SevenNet-l3i5 (machine-learned potential) run on SrLa2TiO6 (R-3), cell parameters taken from SrLa2SnO6 finished: c44 = 36.13 GPa, ν (Hill average) = 0.237, longitudinal wave speed cL in a polycrystal = 5.025 km/s, transverse acoustic velocity vT in polycrystalline form = 2.951 km/s, Debye temperature from elastic wave velocities = 384.6 K
SevenNet-l3i5 (machine-learned potential) run on CeSeF (P63/mmc) finished: c44 = 39.30 GPa, ν (Hill average) = 0.270, longitudinal wave speed cL in a polycrystal = 4.395 km/s, transverse acoustic velocity vT in polycrystalline form = 2.467 km/s, Debye temperature from elastic wave velocities = 300.0 K
MACE-MPA-0 (machine-learned potential) run on Pd5Cu3 (P4/mmm) finished: c44 = 92.18 GPa, ν (Hill average) = 0.355, longitudinal wave speed cL in a polycrystal = 4.354 km/s, transverse acoustic velocity vT in polycrystalline form = 2.064 km/s, Debye temperature from elastic wave velocities = 285.1 K
PET-OMat-S (machine-learned potential) run on Mg2Mn2S3Se (R-3m) (remark: not the ground state) finished: c44 = 37.88 GPa, ν (Hill average) = 0.250, longitudinal wave speed cL in a polycrystal = 5.644 km/s, transverse acoustic velocity vT in polycrystalline form = 3.260 km/s, Debye temperature from elastic wave velocities = 407.9 K